First-principles data

Within r2SCAN+U and HSE06, F6TiV (space group #225) (remark: has imaginary modes) is found to have an optical permittivity ε_opt of 4.46, an index of refraction (n) of 2.11, a birefringence magnitude of 0.000, an electronic zero-frequency reflectivity R(0) of 0.128, an electronic dipole polarizability of 15.3 Å³ per formula unit and a largest ωLO among the polar modes of 666 cm-1.
Within DFT-HSE06, MgTe2Zn (space group #115) is found to have an optical permittivity ε_opt of 6.07, an index of refraction (n) of 2.46, a birefringence magnitude of 0.024, an electronic zero-frequency reflectivity R(0) of 0.179 and an electronic dipole polarizability of 18.4 Å³ per formula unit.
F4SnSr (space group #129) was studied in DFT-HSE06, where its optical permittivity ε_opt equals 2.99, its index of refraction (n) equals 1.73, its birefringence magnitude equals 0.120, its electronic zero-frequency reflectivity R(0) equals 0.071 and its electronic dipole polarizability equals 8.76 Å³ per formula unit.
H6O6Sr2Zn (space group #14) was studied in DFT-r2SCAN, where its optical permittivity ε_opt equals 2.96, its ionic dielectric constant equals 22.2, its index of refraction (n) equals 1.72, its birefringence magnitude equals 0.009, its electronic zero-frequency reflectivity R(0) equals 0.070 and its electronic dipole polarizability equals 13.5 Å³ per formula unit.
Within DFT-r2SCAN, Gd2S3-type O3Y2 is found to have an optical permittivity ε_opt of 4.39, an ionic dielectric constant of 20.2, an index of refraction (n) of 2.10, a birefringence magnitude of 0.059, an electronic zero-frequency reflectivity R(0) of 0.125 and an electronic dipole polarizability of 8.11 Å³ per formula unit. Measurements on O3Y2 (Ia-3) find an electronic permittivity of 3.64 and a refractive index of 1.914 (ceramic, at 587.6 nm).
C2H6BaN8O4 (space group #15) was studied in r2SCAN and r2SCAN+rVV10, where its optical permittivity ε_opt equals 2.75, its ionic dielectric constant equals 3.05, its index of refraction (n) equals 1.66, its birefringence magnitude equals 0.217, its electronic zero-frequency reflectivity R(0) equals 0.061 and its electronic dipole polarizability equals 18.3 Å³ per formula unit.
GaI3O9 (space group #173) was studied in DFT-HSE06, where its optical permittivity ε_opt equals 3.63, its index of refraction (n) equals 1.90, its birefringence magnitude equals 0.105, its electronic zero-frequency reflectivity R(0) equals 0.097 and its electronic dipole polarizability equals 21.4 Å³ per formula unit.
Within DFT-r2SCAN, CuDyS2 (space group #62) is found to have an optical permittivity ε_opt of 7.21, an ionic dielectric constant of 7.55, an index of refraction (n) of 2.69, a birefringence magnitude of 0.180, an electronic zero-frequency reflectivity R(0) of 0.209 and an electronic dipole polarizability of 13.3 Å³ per formula unit.